An O atom (neighbours Ga at 1.86 Å (which has 4 O), Ga at 1.90 Å (4 O), Ga at 1.92 Å (4 O); 2.61 Å from the defect) at an O vacancy (charge 0; the missing O was bonded to 2 In and 1 Ga; nearest metals In at 1.6 Å, In at 1.8 Å, Ga at 2.2 Å, Ga at 3.6 Å and Ga at 3.7 Å) in amorphous In-Ga oxide (In:Ga = 1:1) was studied in LAK with a full core hole on r2SCAN geometries (remark: such values missed their lab check; a learned potential made the glass), where its shift of the onset of the O K-edge absorption (relative to the same atom without the defect) equals 0.03 eV and its shift of the centroid of the O K-edge absorption (relative to the same atom without the defect) equals -0.18 eV.
The Ge–vacancy complex (Ge_Si–V_Si) in beta-silicon nitride (charge state -2, at the N site with 3 Si neighbors at 1.73 Å) was studied in r2SCAN meta-GGA, where its Bader charge of N (one atom 5.0 Å from the defect's centre) equals -2.34 e.